Computed values

Y2Ba3O5F2 [I4/mmm]
functional: DFT-LDA
theoretical bandgap energy: 3.55 eV

BiSbSTe2 [R3m], +2% equibiaxial strain in (0001), other strain components zero
functional: DFT-LDA
remark: doubtful: the gap is so narrow that the bands may be inverted
directionally averaged hole effective mass (harmonic mean): 0.079 m0

Sn2PtSSe5, sheet, +1.5% biaxial strain in its plane
functional: GGA-PBE
theoretical min. direct gap: 1.359 eV

carbon, 2D sheet, ε_biax = +0.8% in plane
functional: GGA-PBE
remark: doubtful
electron work function: 4.32 eV